Compound; Space group; System; Method; Remark; Result
monoclinic intermetallic Au5Ag4In6; Cm; -; DFT-PBEsol; -; density of states within about 0.4 eV of the Fermi level 0.357 states/eV per atom
orthorhombic intermetallic NiCuAl(001) surface; Cmcm; 9.5-Å-thick slab; DFT-HSE06; -; density of states within about 0.2 eV of the Fermi level 0.299 states/eV per atom
orthorhombic Al3PAs2(100) surface; Cmc2_1; 11.9-Å-thick slab; TPSS; -; electron affinity 3.79 eV
rhombohedral intermetallic SrMg9Y2; R-3m; neutral Mg antisite on the Y site, supercell of 48 atoms; DFT (LDA); -; density of states within about 0.4 eV of the Fermi level 0.792 states/eV per atom
orthorhombic ordered K1.75Na0.25O; Imm2; -; MACE-MPA-0 (machine-learned potential); -; "transverse speed of sound in a polycrystal 2.197 km/s; elastic Debye temperature 248.8 K"
γ2-Mn5Al8; R3m; Mg substituting for Al (next to 9 Al and 3 Mn), 1 in 16; DFT-HSE06; doubtful; substitution energy 0.46 eV
rhombohedral cobalt palladium nickel telluride (Co2PdNiTe6); R3; neutral Pd antisite on the Co site (next to 1 Pd and 6 Te), supercell of 30 atoms; DFT-PBEsol; -; density of states within about 0.4 eV of the Fermi level 0.650 states/eV per atom
orthorhombic ruthenium nickel silicide (RuNiSi); Pnma; (100) slab, 8.2-Å-thick slab; DFT-HSE06; -; density of states within about 0.2 eV of the Fermi level 0.562 states/eV per atom